Computed values

Calculations on TaVPt2 in P4/mmm with HISS yield a volume per atom of 14.9 Å^3/atom.
Calculations on TaWGeSi3 in P4mm with r²SCAN yield an electrical resistivity at 300 K of 15.1 μΩ·cm.
Calculations on Mg2Hg2SeS3 in Pm with HSE06 yield a largest normal-mode wavenumber at the simulation cell's Brillouin-zone center of 346.1 1/cm and a ΔE_mix vs. Pmn21 MgHgSe2 and Pmn21 MgHgS2 of 15.06 meV/atom.
Calculations on AlB2-type CrB2 in P6/mmm (+1.5% biaxial strain in the (11-20) plane) with SOGGA yield a total magnetic moment per atom of 0.19 Bohr magnetons per atom.
With SevenNet-0 (machine-learned potential), we obtain for TiCrC2 in R3m a modulus of rigidity (Hill average) of 68.14 GPa, a VRH Young's modulus of 187.9 GPa, a single-crystal elastic constant C11 of 357.8 GPa, a single-crystal elastic constant C12 of 181.9 GPa, a single-crystal elastic constant C13 of 184.8 GPa and a single-crystal elastic constant C33 of 551.2 GPa.
With GGA-PBEsol, we obtain for mercuric peroxide (HgO2) in Pa-3 (pressure: 5 GPa) a lowest Γ-point phonon frequency excluding acoustic modes (imaginary reported as negative) of 26.86 1/cm.
With AM05, we obtain for SrNi2Ge2 in I4/mmm a theoretical bandgap energy of 0.00 eV. As measured, it has a band gap of 0 eV (ThCr2Si2 type, a metal, no gap).
With PBEsol+D4, we obtain for aluminium arsenide (AlAs) ((111) biaxial strain, ε = +1%) a lowest Γ-point phonon frequency excluding acoustic modes (imaginary reported as negative) of 353.1 1/cm, an average high-frequency dielectric constant of 9.508, a n∞ (orientational average) of 3.083 and a birefringence n∥ − n⊥ relative to the optic axis of -0.021. When unstrained AlAs (F-43m) is measured, the refractive index is 2.95 (at 850 nm). When unstrained AlAs (sphalerite, F-43m) is measured, the electronic permittivity is 8.16 (extrapolated to high frequency).
With GGA-PBEsol, we obtain for NiAs-type scandium monotelluride in P6_3/mmc an electronic density of states near the Fermi level (within about 0.2 eV) of 0.797 states/eV per atom.
With PET-OMat-S (machine-learned potential), we obtain for WVC2 in Amm2 a lowest Γ-point phonon frequency excluding acoustic modes (imaginary reported as negative) of 170.3 1/cm.
Calculations on NiPbO3 in R-3 with r²SCAN yield a volume per atom of 15.3 Å^3/atom.
Calculations on InGa4P3As2 in R3m with GGA-PBEsol yield an incompressibility of 74 GPa.
With r²SCAN, we obtain for HfZn3Ga3 in R-3m an electrical resistivity at 300 K of 21.1 μΩ·cm.
With HSE06, we obtain for Ir5Pt in Cmmm ((001) biaxial strain, ε = +2%) a theoretical bandgap energy of 0.00 eV.
With HSE06, we obtain for ZnTlAlS3Te in P1 a formation energy per atom of -0.67 eV/atom.
Calculations on manganese thiochromite (MnCr2S4) in P-1 with OFR2 (remark: doubtful: it includes the strain energy of another functional's geometry) yield a formation energy per atom of -0.89 eV/atom.
Calculations on TlIn4Cl2Br3 in C2/m with r²SCAN (remark: doubtful) yield an average electron effective mass of 0.30 mₑ.
With HSE06, we obtain for Mn3Ga in Fm-3m (remark: not the ground state) a volume per atom of 16.5 Å^3/atom.
With EAM (force field), we obtain for PtAgCu in I4mm (remark: doubtful: it relaxed to a cell whose proportions differ from the given one's by over 8%) an incompressibility of 152 GPa.
With r²SCAN, we obtain for Hf2TiFe6Sn3 in Immm an average distance between Hf and its 8 nearest neighbours of 2.661 Å.
With r²SCAN, we obtain for Rh2PtCu3 in Amm2 (sheared by +2.25% between the [100] and [010] axes) an electronic density of states near the Fermi level (within about 0.2 eV) of 1.083 states/eV per atom, a strain energy Es of 2.037 meV/atom and a shear stress τ of 2.243 GPa.
Calculations on TaNb3Mo4 in Pmmm (uniaxially strained by -0.8% along [010]) with r2SCAN+SOC yield an electronic density of states near the Fermi level (within about 0.2 eV) of 0.580 states/eV per atom, a strain energy Es of 0.666 meV/atom and an applied uniaxial stress (σ > 0 for tension) of -1.666 GPa.
With HSE06, we obtain for Cs3SeO4H in P-43m a theoretical direct band gap of 4.099 eV.
Calculations on SnPt2Se6 in P-3m1 (+1.5% biaxial strain in the (0001) plane) with r2SCAN+D3(BJ) (remark: without LO-TO splitting) yield a highest phonon wavenumber at q = 0 (without LO–TO splitting) of 253 1/cm.
Calculations on FrOsF6 in R-3m (+1% biaxial strain in the (10-10) plane) with r²SCAN yield a volume per atom of 19.9 Å^3/atom.
With r²SCAN, we obtain for Fr6H2BrCl3 in Cm (remark: doubtful) a mh* (harmonic average over directions) of 7.474 mₑ.
Calculations on Pd2AuAgSn in P3m1 with HSE06 yield an electronic density of states near the Fermi level (within about 0.2 eV) of 0.351 states/eV per atom.
Calculations on Pb2Sn2MgTe5 in R3m with r²SCAN yield a mh* (harmonic average over directions) of 0.116 mₑ.
Calculations on Y2PtAu in Amm2 with r2SCAN+SOC yield a volume per atom of 22.8 Å^3/atom.
Calculations on Ba2HfO4 in Pbam with r2SCAN+rVV10 yield an average electron effective mass of 0.57 mₑ.
With GGA-PBEsol, we obtain for InGaBAlAs4 in Pm an incompressibility of 73 GPa.
With HSE06, we obtain for Cd4TaNbN6 in C2 an average electron effective mass of 0.49 mₑ.